Calculated properties

Compound & Symmetry & Theory & Hole-band spin splitting [meV] & VB spin-splitting coefficient α [eV Å] & Energy separation of the spin-split conduction bands [meV] & CB spin-splitting coefficient α [eV Å] \\
\hline
SbPoCl & P63mc, #186 & r2SCAN + spin-orbit coupling & 63 & 2.6 & 0.00 & 0.38 \\